DFT results

According to HSE06, the F_O-F_i associate in monoclinic HfO2 in P21/c (charge -1, spin 1/2, on the O site with 3 Hf at a mean 2.08 Å, about C1 symmetry, nucleus: Hf with 7 O at 2.04 to 2.21 Å, 4.06 Å from the atom with the most spin) (remark: hardly checked against measurements for such a metal; the orbital term is left out, and may be large; the isotropic part lacks core polarization) has a ¹⁷⁷Hf isotropic hyperfine parameter a_iso of 21.3 MHz and a dipolar ¹⁷⁷Hf hyperfine coupling constant T (A∥ = a_iso + 2T) of -0.78 MHz.